Si2Sb2O (#139) by DFT-PBE -> formation energy from the elements -0.4 eV/atom
MgLaLuO4 (#107) by DFT-PBEsol -> electron effective mass m* 0.54 m0
MgZn5O6 (#8), uniaxial strain ε = -2% along [100] by DFT-PBEsol -> calculated minimum direct energy gap 1.068 eV
GeScInSe4 (#119), uniaxial strain ε = -3% along [001] by MACE-MPA-0 (machine-learned potential) -> strain energy per atom 7.004 meV atom⁻¹, uniaxial stress (+ tensile, − compressive) -3.207 GPa
BaCl2 (P-62m), -1.5% uniaxial strain along [11-20], other dimensions held by DFT (LDA) -> hole effective mass (harmonic mean over directions) 1.062 m0
SiSn (#166) by DFT (LDA) (remark: doubtful) -> average v_F 4.848 10⁵ m/s
InGaAlAs3 (#44), ε_biax = -1.5% in the (100) plane by DFT-PBE -> V/N 25 Å³ per atom
PbSi3C2Ge2 (#6) by DFT-PBE -> density of states N(E) averaged over approximately E_F ± 0.2 eV 0.048 states/eV per atom
anatase TiO2 (I41/amd) by DFT-PBE -> ε_s 59 [experimental value: static permittivity 31 (anatase)]
Al2NP (R3m), -0.8% uniaxial strain along [1-100] by DFT (r2SCAN) (remark: without LO-TO splitting) -> maximum zone-center phonon frequency (no LO-TO splitting) 657 1/cm
GeSi4C4Sn (#44) by DFT-PBE (remark: doubtful: the k-mesh, or the interpolation on it, may be too coarse) -> density of states N(E) averaged over approximately E_F ± 0.2 eV 0.141 states/eV per atom
HfTaCN (#160) by DFT (LDA) -> formation energy from the elements -1.4 eV/atom